Task: estimate the RPBE ΔSCF on r2SCAN+rVV10 geometries result for a surface Ir atom (bonded to 9 Ir, and to 2 C of the adsorbate; 0.2 Å above the adsorbate-free surface's top heavy atom) beside intact adsorbed CpH on clean Ir(111) (areal coverage of 0.98 per square nanometer) (remark: its lab check passed, but had no case like this).
Answer: binding energy of the Ir 4f7/2 photoemission line (zero at the Fermi level, calibrated using one measured line) 60.63 eV and Ir 4f7/2 core-level shift with respect to the substrate line -0.18 eV